First-principles data

When a lead-on-gallium substitution (PbGa) in wurtzite GaN (P63mc) (net spin 0 μB at charge +1 and 1 μB at charge 0) is calculated with HSE06 hybrid DFT (remark: such values missed their lab check), the Franck–Condon shift dFC in charge state +1, from the geometry of charge state 0 is 0.72 eV, the Huang–Rhys factor in charge state +1, starting from the geometry of charge state 0 is 10, the effective vibrational energy ħΩ of the charge +1 state along the +1/0 configuration coordinate is 66 meV, the effective vibrational energy ħΩ of the charge 0 state along the +1/0 configuration coordinate is 57 meV and the 0 K emission peak width (FWHM) for capture of a VBM hole by the 0 charge state is 0.52 eV.

We ran DD-r2SCAN on an oxygen interstitial (O(i)) in monoclinic HfO2 (net spin 0 μB at charge 0 and 1 μB at charge -1) (remark: a lower electronic state was found; one charge is never the lowest (negative U); from an extrapolated curve; such values missed their lab check) and found that its Franck–Condon shift dFC in charge state -1, from the geometry of charge state 0 is 3.98 eV.

We ran r2SCAN meta-GGA on a platinum-on-silicon substitution (PtSi) in β-Si3N4 (net spin 1 μB at charge -1 and 0 μB at charge -2) (remark: the spin is unsure; such values missed their lab check) and found that its Franck–Condon shift dFC in charge state -1, from the geometry of charge state -2 is 0.96 eV, its Huang–Rhys factor in charge state -1, starting from the geometry of charge state -2 is 34, its effective vibrational energy ħΩ of the charge -1 state along the -1/-2 configuration coordinate is 23 meV, its Franck–Condon shift dFC in charge state -2, from the geometry of charge state -1 is 0.81 eV, its Huang–Rhys factor in charge state -2, starting from the geometry of charge state -1 is 30 and its effective vibrational energy ħΩ of the charge -2 state along the -1/-2 configuration coordinate is 21 meV.

When a vacancy–indium defect pair (VSi–InSi) in diamond cubic Si (Fd-3m) (net spin 1 μB at charge 0 and 2 μB at charge -1) is calculated with DD-r2SCAN (remark: it has rearranged away from the named sites; the spin is unsure; such values missed their lab check), the Franck–Condon shift dFC in charge state 0, from the geometry of charge state -1 is 0.03 eV, the Huang–Rhys factor in charge state 0, starting from the geometry of charge state -1 is 1.2, the effective vibrational energy ħΩ of the charge 0 state along the 0/-1 configuration coordinate is 25 meV, the Franck–Condon shift dFC in charge state -1, from the geometry of charge state 0 is 0.03 eV, the Huang–Rhys factor in charge state -1, starting from the geometry of charge state 0 is 1.3 and the effective vibrational energy ħΩ of the charge -1 state along the 0/-1 configuration coordinate is 26 meV.

We ran HISS on a vacancy of In in CuAu-I ordered InGaAs2 (P-4m2) (net spin 2 μB at charge -1 and 1 μB at charge -2) (remark: such values missed their lab check) and found that its Franck–Condon shift dFC in charge state -1, from the geometry of charge state -2 is 0.20 eV, its Huang–Rhys factor in charge state -1, starting from the geometry of charge state -2 is 18, its effective vibrational energy ħΩ of the charge -1 state along the -1/-2 configuration coordinate is 11 meV, its Franck–Condon shift dFC in charge state -2, from the geometry of charge state -1 is 0.34 eV, its Huang–Rhys factor in charge state -2, starting from the geometry of charge state -1 is 27 and its effective vibrational energy ħΩ of the charge -2 state along the -1/-2 configuration coordinate is 12 meV.

We ran HSE06 hybrid DFT on a hydrogen–magnesium defect pair (H(i)–Mg(Si)) in α-quartz SiO2 (P3221) (net spin 1 μB at charge -2 and 0 μB at charge -3) (remark: one charge is never the lowest (negative U); the pair isn't bound at some charges; an unsure charge correction; such values missed their lab check) and found that its Franck–Condon shift dFC in charge state -2, from the geometry of charge state -3 is 2.95 eV and its Franck–Condon shift dFC in charge state -3, from the geometry of charge state -2 is 3.17 eV.

When substitutional cobalt (CoGe) in diamond-cubic Ge (net spin 1 μB at charge 0 and 2 μB at charge -1) is calculated with HSE06 hybrid DFT (remark: may be a broken-symmetry spin state; depends on the cell's size; such values missed their lab check), the Franck–Condon shift dFC in charge state 0, from the geometry of charge state -1 is 0.03 eV, the Huang–Rhys factor in charge state 0, starting from the geometry of charge state -1 is 3.1, the effective vibrational energy ħΩ of the charge 0 state along the 0/-1 configuration coordinate is 8 meV, the Franck–Condon shift dFC in charge state -1, from the geometry of charge state 0 is 0.03 eV, the Huang–Rhys factor in charge state -1, starting from the geometry of charge state 0 is 3.4 and the effective vibrational energy ħΩ of the charge -1 state along the 0/-1 configuration coordinate is 10 meV.

We ran HISS on interstitial H in 4H-SiC (P63mc) (net spin 0 μB at charge +1 and 1 μB at charge 0) (remark: one charge is never the lowest (negative U); from an extrapolated curve; such values missed their lab check) and found that its Franck–Condon shift dFC in charge state 0, from the geometry of charge state +1 is 1.66 eV.

We ran HISS on a rhenium-on-silicon substitution (ReSi) in zinc blende SiGe (an ordered alloy, net spin 1 μB at charge 0 and 0 μB at charge -1) (remark: such values missed their lab check) and found that its Franck–Condon shift dFC in charge state 0, from the geometry of charge state -1 is 0.05 eV, its Huang–Rhys factor in charge state 0, starting from the geometry of charge state -1 is 1.9, its effective vibrational energy ħΩ of the charge 0 state along the 0/-1 configuration coordinate is 27 meV, its Franck–Condon shift dFC in charge state -1, from the geometry of charge state 0 is 0.05 eV, its Huang–Rhys factor in charge state -1, starting from the geometry of charge state 0 is 1.9 and its effective vibrational energy ħΩ of the charge -1 state along the 0/-1 configuration coordinate is 28 meV.

When a nitrogen-on-oxygen substitution (NO) in monoclinic Ga2O3 (on the O site with 3 Ga neighbours at a mean 1.91 Å, net spin 0 μB at charge +3 and 1 μB at charge +2, in a metastable form at charge +3) is calculated with DD-r2SCAN (remark: one charge is never the lowest (negative U); a lower electronic state was found; such values missed their lab check), the Franck–Condon shift dFC in charge state +3, from the geometry of charge state +2 is 1.53 eV, the Huang–Rhys factor in charge state +3, starting from the geometry of charge state +2 is 39, the effective vibrational energy ħΩ of the charge +3 state along the +3/+2 configuration coordinate is 35 meV, the Franck–Condon shift dFC in charge state +2, from the geometry of charge state +3 is 1.64 eV, the Huang–Rhys factor in charge state +2, starting from the geometry of charge state +3 is 42 and the effective vibrational energy ħΩ of the charge +2 state along the +3/+2 configuration coordinate is 35 meV.

We ran r2SCAN meta-GGA on an osmium-on-aluminum substitution (OsAl) in α-Al2O3 (net spin 1 μB at charge -4 and 2 μB at charge -5, in a metastable form at charge -4) (remark: one charge is never the lowest (negative U); the same atoms are lower as another defect; an unsure charge correction; such values missed their lab check) and found that its Franck–Condon shift dFC in charge state -4, from the geometry of charge state -5 is 1.65 eV, its Huang–Rhys factor in charge state -4, starting from the geometry of charge state -5 is 48, its effective vibrational energy ħΩ of the charge -4 state along the -4/-5 configuration coordinate is 28 meV, its Franck–Condon shift dFC in charge state -5, from the geometry of charge state -4 is 1.97 eV, its Huang–Rhys factor in charge state -5, starting from the geometry of charge state -4 is 59 and its effective vibrational energy ħΩ of the charge -5 state along the -4/-5 configuration coordinate is 29 meV.

When a vacancy–tin defect pair (VO–SnGa) in monoclinic indium gallium zinc oxide (InGaZnO4) (P2/m) (with its cations ordered, on the O site with 1 Ga + 3 In neighbours at a mean 2.15 Å, net spin 0 μB at charge +3 and 1 μB at charge +2, in a metastable form at charge +2) is calculated with r2SCAN meta-GGA (remark: one charge is never the lowest (negative U); the pair isn't bound at some charges; such values missed their lab check), the Franck–Condon shift dFC in charge state +3, from the geometry of charge state +2 is 1.32 eV.